Computed values

## dissociation of gaseous Sn(SiH3)3 into Sn(SiH3)2 and SiH3
B2GP-PLYP-D3(BJ)//ωB97X-D3(BJ) results
remark: not checked against measurements
D_0: 1.98 eV

## aluminum nitride (AlN), Y-vacancy pair (Y_Al–Va_Al), net magnetization 3 μB (q = 0), 2 μB (q = -1)
HISS results
remark: the spin is unsure; from an extrapolated curve; such barriers missed their lab check, and real ones can be far lower
ΔEb for hole capture, q = -1 (classical, from potential energy curves along the configuration coordinate): 0.95 eV

## wurtzite GaN with La on 33.3% of the cation sites, (0001) film at +2% biaxial strain, one quasi-random Ga32La16N48 cell, single domain
LDA results
remark: not checked against measurements
e31: -0.92 C/m²
e15: -0.64 C/m²
piezoelectric modulus e31,f of a laterally clamped film: -1.67 C/m²

## TiCl3⁻ + H dissociation channel of electron attachment to an isolated TiHCl3 molecule
PBE0-D3(BJ)//ωB97X-D3(BJ) results
remark: not checked against measurements
0 K thermochemical limit for the reaction: -0.04 eV

## Cu(111) (one adatom), reaction CuCl2(PMe3)2* → CuCl2(PMe3)2(g) at the added Cu atom (originally bonded to 3 Cu), cell area 1.37 nm²
rev-vdW-DF2//r2SCAN+rVV10 results
remark: not checked against measurements; a state may be metastable
etch product desorption energy: 2.46 eV

## N dangling bond (backed by three Ga) with added H near the interface of SiO2 on the polar faces of Al0.25Ga0.75N, 1.1 Å deep in Al0.25Ga0.75N, interface 2, N-face (000-1) Al0.25Ga0.75N/SiO2
HSE06 results
remark: one site in one model; shallow levels aren't counted; a lower structure may be missing
lowest-energy charge state with the Fermi level at the Al0.25Ga0.75N valence band edge: 1 e
stable charge state for the Fermi level at the Al0.25Ga0.75N conduction band minimum: 0.00 e

## cleavage of the Ge–H bond in GeF3-H by aqueous HF, 1 M etchant, 3 more waters treated explicitly, associative channel
LC-ωPBE-D3(BJ)/SMD//B3LYP-D4 results
remark: this method missed its lab check; no saddle was found, so a constrained structure stands in for it
G_rel of the 1st TS (forming Ge–O bond, 25 °C, zero at separated reactants): 35.4 kJ mol⁻¹

## fluorinated monoclinic HfO2(-111), with 18.3 F per nm², reaction Hf(OCH3)3* + F* → Hf vacancy + HfF(OCH3)3(g) at a top Hf atom (originally bonded to already come out onto the surface, 6.3 Å from its site, and has 6 F), in a rebuilt form of the surface, 1.31 nm² cell
HSE06-D3(BJ)//r2SCAN+rVV10 results
remark: not checked against measurements; includes a rearrangement of the surface; the surface has many rebuilt forms, and lower ones may exist; the surface is metastable, as it has a lower form
etch product desorption energy: 3.45 eV

## amorphous Hf2Si2O5N2, reaction Hf-O + H2O → Hf-OH + H-O of one molecule with one Hf-O bond, at one 1.96 Å bond picked for a low product, with the attacked Hf bonded to 6 O, and the leaving O to 2 Hf at an angle of 147° to the bond
PBE0-D3(BJ) on r2SCAN+rVV10 geometries results
remark: not checked against measurements; a learned potential made the glass; other bonds change too; the search is unsure in glasses with a metal
ΔE(free molecule + empty glass → pre-reaction complex): -1.67 eV

## single Al impurity atom in fluorosilicate glass (FSG) (SiOF) with 7% F, q = +1, EF = Eg/2 above the VBM, average of the lowest-energy sites of all cells
HSE06 on r2SCAN geometries results
remark: not checked against measurements; the glass is a bond-switching model
solution energy with a gas-phase Al atom as reference: -2.31 eV

## amorphous InGaZnO4 of low density (5.24 g/cm³), O atom (bonded to 3 In and 1 Zn at 2.10 to 2.33 Å), defect-free, quenched sample 3
r²SCAN results
remark: such values missed their lab check; a learned potential made the glass
electric quadrupole coupling constant C_Q of the O-17 nucleus: 4.07 MHz
ηQ: 0.19

## native oxide of Co metal (wurtzite CoO(0001) model, 5.7 bridging OH groups per nm²), reaction Ru(EtCp)2 → C14H17Ru* + H* (by C-H scission, and then H2O leaves to the gas, taking the surface's OH with it; Ru(EtCp)2 = bis(ethylcyclopentadienyl)ruthenium), 10 Pa gas pressure, 1.40 nm² cell
transition-state theory on HSE06-D3(BJ)//r2SCAN+rVV10 results
remark: not checked against measurements; other bonds change too
Arrhenius desorption energy E_des of the gaseous product, T = 250 °C: 1.35 eV
log10 k_des (k_des in s⁻¹) for the gaseous product at 250 °C: 4.4

## aqueous acid attack by H3O⁺ on cluster-modeled Ga2O3 (Ga(OH)2(H2O)-OGa(OH)2(H2O)) with hydrolytic Ga-O bond rupture, 3 more waters included explicitly, 1 mol dm⁻³ etchant, proceeds by hydrolysis
LC-ωPBE-D3(BJ)/SMD//B3LYP-D4 results
remark: this method missed its lab check; the metal has fewer neighbors than in many solids, so may react far more easily than its film; the metal may hold too few waters; ωB97M-V's barriers on metals are below measured ones; forms with a further bridge, which can be much lower, were left out
Gibbs free energy barrier at 25 °C (largest rise from the reactants or any preceding minimum): 33.5 kJ mol⁻¹
log10 of the reaction rate per bond in 1/s from the Eyring equation at 25 °C with 1 M etchant: 6.9

## (-111)-oriented monoclinic HfO2 after surface hydroxylation (2.3 × 10¹⁴ terminal and 2.3 × 10¹⁴ bridging OH groups/cm²), O atom (bonded to O and 2 Hf of the surface) of adsorbed atomic O, coverage = 0.76/nm2
r2SCAN on r2SCAN+rVV10 geometries results
ground-state Bader charge of O: -0.61 e

## the gas-phase dissociative ionization e⁻ + MoO2I → MoO2⁺ + I + 2 e⁻
r2SCAN-D4//ωB97X-D3(BJ) results
remark: not checked against measurements
0 K thermochemical limit for the reaction: 11.92 eV

## amorphous In2O3, In atom (with a share of the trapped electrons; neighbours O at 2.07, 2.12, 2.17 and 2.50 Å; nearest metal In at 2.89 Å; 1.9 Å from the defect) at an O vacancy holding one H (charge -1; as H on metal; the missing O was bonded to 3 In; nearest metals In at 1.4 Å, In at 1.9 Å, In at 2.3 Å, In at 3.1 Å and In at 3.8 Å)
LAK on r2SCAN geometries results
remark: such values missed their lab check, which had only other elements; a learned potential made the glass; metals trap two of the electrons, and in HSE06 such forms are almost never as stable as charge +1; the sign means little, as η is near 1
¹¹⁵In NMR quadrupolar coupling parameter C_Q: -171 MHz
ηQ: 0.92

## (2×2)-O/Ru(0001) (0.25 ML, hcp hollow), C atom (bonded to 3 H and Ga; C-Ga 1.97 Å; one of 2 alike) of intact adsorbed GaMe3, coverage = 0.99/nm2
r2SCAN ΔSCF on r2SCAN+rVV10 geometries results
remark: not checked against measurements; at best metastable, as a reacted form is lower
ΔBE(C 1s) vs. C bonded to 3 H and Ga in GaMe3(g) (adsorbate-free surface work function added): -1.52 eV
initial-state part of the C 1s shift (relative to C bonded to 3 H and Ga in gaseous GaMe3, after adding the adsorbate-free surface's work function): 0.23 eV
final-state (screening) part of the C 1s shift (relative to C bonded to 3 H and Ga in gaseous GaMe3, after adding the adsorbate-free surface's work function): -1.75 eV

## amorphous La2O3 on amorphous SiO2, O atom (bonded to 2 Si at 1.59 to 1.60 Å with an angle of 148°; 5.6 Å into the amorphous SiO2 from the interface) in a stack
HSE06 ΔSCF results
remark: atoms' shifts narrowly missed their lab check; one small model of the interface; includes this model's interface dipole
O 1s chemical shift from the average binding energy in the bulk-like region of the amorphous La2O3: 4.28 eV

## gaseous SiH3(iPr-amd), name: (N,N'-diisopropylacetamidinato)silane
PBE0-D3(BJ)//ωB97X-D3(BJ) results
remark: not checked against measurements; the ion is at best metastable; a dipole-bound anion wouldn't show in this basis
adiabatic electron affinity (EA_a): -0.62 eV

## 4H-SiC (space group P63mc), Pt on C's site, 4H polytype, quasi-cubic (k) C site, neutral
HSE06 results
remark: from a small supercell, whose images affect the defect strongly
d_Pt–Si (3 nearest Si): 2.25 Å
k_stretch(Pt–Si) for the 3 nearest Si atoms: 13.2 eV/Å²
Pt–Si distance (4th nearest Si atom): 2.29 Å
bond-stretching force constant k between Pt and its 4th closest Si atom: 12.7 eV/Å²

## wz-AlN:Mg,Ta with 25% Mg and 12.5% Ta as percentages of all cation sites, (0001) film, +2% biaxial strain, Al30Mg12Ta6N48 SQS cell, homogeneous polarization switching via the h-BN-like structure
HSE06 on r2SCAN+rVV10 geometries results
calculated bandgap (at the transition state): 1.7 eV

## amorphous multicomponent oxide with In, Ga and Zn cations in a mole ratio of 1:2:1, Ga atom (bonded to 4 O at 1.83 to 1.87 Å), defect-free quenched configuration #1
r2SCAN with semicore states results
remark: such values missed their lab check; a learned potential made the glass
⁷¹Ga quadrupole coupling C_Q (eQV_zz/h): 9.4 MHz

## gas-phase dissociative electron attachment e⁻ + MoO2EtCl → MoO2Et⁻ (rearranged) + Cl
CCSD(T)//ωB97X-D3(BJ) results
remark: not checked against measurements; some of this molecule's thresholds have a large triples correction
0 K thermochemical limit for the reaction: 1.56 eV

## amorphous multicomponent oxide with In, Ga and Zn cations in a mole ratio of 4:1:1, Ga atom (bonded to 4 O; 3.31 Å from the defect) at an O vacancy holding one H (charge +1; as H on metal; the missing O was bonded to 3 In and 1 Ga; nearest metals In at 2.2 Å, In at 2.3 Å, Zn at 2.8 Å, In at 2.8 Å and Ga at 3.3 Å)
r²SCAN results
remark: not checked against measurements; a learned potential made the glass; without the cell's charged background, about 0.2 eV higher per unit of positive charge; with the core hole its sign may differ
initial-state ΔBE(Ga 1s) vs. the Ga mean in the defect-free film: -0.07 eV
initial-state contribution to the Ga 1s binding energy shift, referenced to the same atom with no defect present: -0.06 eV